Simulation summary

binary-encounter-Bethe (BEB) theory on Hartree-Fock orbitals with an ωB97M-V threshold predicts that gaseous YCl2(OSiMe3) (name: dichloro(trimethylsiloxo)yttrium) (remark: not checked against measurements) has an electron-impact total ionization cross section (TICS) at 12 eV of 0.437 Å², an electron-impact total ionization cross section (TICS) at 15 eV of 2.78 Å², an electron-impact total ionization cross section (TICS) at 20 eV of 8.38 Å², an electron-impact total ionization cross section (TICS) at 30 eV of 15.8 Å², an electron-impact total ionization cross section (TICS) at 50 eV of 21.8 Å² and an electron-impact total ionization cross section (TICS) at 70 eV of 23.1 Å². rev-vdW-DF2 predicts that Nb_3 cluster on the hydroxylated (-111) surface of monoclinic HfO2 with 2.3 nm⁻² terminal OH and 2.3 nm⁻² bridging OH (most stable configuration found, no reaction with the surface) (remark: the same calculation in r2SCAN+rVV10 missed its lab check; may include a change of the surface itself; rests on an intact structure that is metastable against reacting with the surface; the program warned about an electronic state) has a cohesive energy per atom of the adsorbed cluster, including its bonding to the surface, vs. free atoms (positive = bound) of 4.65 eV. r²SCAN+rVV10//rev-vdW-DF2 gives the reaction Ru(CH2CHCHCH2)(PhEt)(g) + 8 N2O(g) → Ru(s) + PhEt(g) + 4 CO2(g) + 3 H2(g) + 8 N2(g) (PhEt: ethylbenzene) (remark: this method missed its lab check, putting depositions too far uphill) a reaction energy (electronic) of -19.91 eV, a Δ_rG at 200 °C, p_i = 1 bar for every gas of -25.51 eV, a Δ_rG at 300 °C, p_i = 1 bar for every gas of -26.50 eV and a Δ_rG at 400 °C, p_i = 1 bar for every gas of -27.51 eV. rev-vdW-DF2 gives an ordered monolayer of the thiol C18H38S (R-SH → RS* + ½ H2, R = octadecyl) on bare Ta(110) (5.21 molecules per nm², 2 per cell) (remark: this kind of calculation missed its lab check; such tilts were far too large) an average angle between the molecular tails and the surface normal of 28.5 degrees. DFT-PBEsol predicts that the band of the C-C stretch of CH3 bonded to C (the lower in wavenumber of 2 such; one mode per cell) at the reacting site after the step O-HfCl3* + iPrOH → O-HfCl2(OiPr)* + HCl (earlier: HfCl4 binds at O-H and loses Cl as HCl) on α-cristobalite SiO2(101) slab bearing 4.9 single silanols (≡Si-OH) per square nanometer of surface (slab model with a cell area of 1.6 nm²) (remark: not checked against measurements; another conformer than in r2SCAN+rVV10; the product may have lower forms; rough, from few k-points) has an infrared band strength per cell, summed over the two in-plane axes of 5.0 km/mol. a mean-field microkinetic model on RPBE//rev-vdW-DF2 (worse than guessing on published processes) predicts that deposition of rhodium on Rh(211) by thermal ALD cycles of Rh(CF3COCHCOCF3)(CO)2/CH3OH (doses: 10 Pa for 2 s then 100 Pa for 10 s, with 5 s purges, hfac: hexafluoroacetylacetonate) (remark: this model missed its lab check; every site acts as a step edge in the model; the precursor already loosens a ligand as it lands; the model has no sink for the precursor's carbon, so any that stays limits growth; no growth of Rh; that may be false, as this functional puts deposition too far uphill) has a net Rh gain per ALD cycle at a substrate temperature of 300 °C of 0.00 atoms/nm². LAK ΔSCF on r²SCAN geometries predicts that an O atom (neighbours Ga at 1.86 Å (which has 4 O), Ga at 1.87 Å (4 O), Ga at 1.91 Å (4 O)) in Ga-Zn-O in the amorphous phase (Ga:Zn at. ratio 2:1) (non-defective cell, melt-quench realization 7) (remark: not checked against measurements; a learned potential made the glass) has an O 1s XPS binding energy shift vs. the mean over O atoms in the defect-free film of 0.38 eV. binary-encounter-Bethe (BEB) theory on G0W0 levels//ωB97X-D3(BJ) gives gaseous HMe-amd (name: N,N'-dimethylacetamidine) (remark: not checked against measurements) an electron kinetic energy at the ionisation cross-section peak (E_peak) of 75 eV. HSE06 ΔSCF on r²SCAN geometries predicts that the (V_P–Mg_In) defect complex in InP (charge 0, atom: Mg with 3 P at 2.45 to 2.46 Å, part of the defect) (remark: such values missed their lab check, which had only other elements; one k-point can split like atoms by about 0.3 eV; the frozen core may make Mg's shifts 10 to 20% too large) has a Mg 2p binding energy minus that of magnesium substituting for indium in charge state -1 of 0.96 eV. r²SCAN+rVV10 with HSE06 band edges gives interstitial Pd in As2Se3 (space group C2/m) (remark: a lower state may be missing; less sure for a partly filled d or f shell; a charge may not be stable; this method missed its lab check) a (2+/0) transition level above the valence band of 0.26 eV and a (2+/0) transition level below the conduction band of 0.80 eV. DFT-HSE06 predicts that Ga vacancy (V_Ga) near the heterojunction of pseudomorphic Al0.5Ga0.5N with GaN(0001) (d = 1.0 Å from interface 1 into GaN, (0001) Ga-face of GaN abutting Al0.5Ga0.5N, NN: 4 N) (remark: one site in one model; a broken-symmetry spin state) has a net spin magnetic moment in charge state +1 of 0.00 μB, a shortest N-N distance across the vacancy in charge state +1 of 3.58 Å and a Hirshfeld spin population of the most spin-polarized atom, N, charge state +1 of 0.76 μB. binary-encounter-Bethe (BEB) theory on G0W0 levels//ωB97X-D3(BJ) gives gaseous SrF (name: strontium monofluoride) (remark: not checked against measurements) an electron-impact total ionization cross section (TICS) at 8 eV of 1.62 Å², an electron-impact total ionization cross section (TICS) at 10 eV of 2.60 Å², an electron-impact total ionization cross section (TICS) at 12 eV of 3.22 Å², an electron-impact total ionization cross section (TICS) at 15 eV of 4.16 Å², an electron-impact total ionization cross section (TICS) at 20 eV of 5.14 Å² and an electron-impact total ionization cross section (TICS) at 30 eV of 5.91 Å². rev-vdW-DF2//r²SCAN+rVV10 gives the etch step (*Ge)(*Si)Si(OH)2 + H2O(g) + H2O(g) → (*Si)Si(OH)3 + *GeH + H2O(g) (H2O breaking the Si-Ge back bond, with a second H2O as the proton's relay; once the site has reacted with 1 H2O) on Si0.5Ge0.5(100)-(2×1), with one H on each dimer atom (at the Si that starts bonded to O at 1.64, O at 1.65, Si at 2.36 and Ge at 2.40 Å, whose 2.40 Å bond breaks, 1.22 nm² cell) (remark: r2SCAN+rVV10 missed its lab check on barriers; one random arrangement of the alloy) a reaction barrier measured from the adsorbed initial state of 1.26 eV, a transition-state energy relative to the separated reactants of 0.22 eV and an E_a,rev (from adsorbed products) of 1.03 eV. r²SCAN on HSE06 geometries predicts that a vacancy of Ge next to interstitial H in diamond-cubic Ge (space group Fd-3m) (at the measured lattice, charge 0, spin 1/2, about Cs symmetry) (remark: probably depends on the cell's size; sensitive to the k-mesh) has a summed spin population Σρ(Ge) of 0.97 electrons and a summed spin population Σρ(H) of 0.03 electrons. rev-vdW-DF2 predicts that Ir(cod)Cp adsorbed on Ir(100) (cod: 1,5-cyclooctadiene) has a change in zero-point energy upon adsorption of -0.07 eV, a q_Bader(ads) of 0.16 e, an adsorbate-induced work function change, one adsorbate per 1.86 nm² of -1.55 eV and a highest harmonic vibrational frequency of the adsorbate of 3111 cm⁻¹. B3LYP-D4/C-PCM gives the aqueous cleavage of the Ta-O bond of TaO(OH)2-OTaO(OH)2 (a cluster model of Ta2O5) by H2O2 (keeping its O-O bond) (3 further explicit waters, etchant at 1 mol/L, a path on which the metal first binds the new group) (remark: this method missed its lab check; the metal has fewer neighbors than in many solids, so may react far more easily than its film; the metal may hold too few waters; ωB97M-V's barriers on metals are below measured ones; forms with a further bridge, which can be much lower, were left out) a rise in G at 25 °C evaluated between the same two points as the ωB97M-V barrier of 69.8 kJ/mol.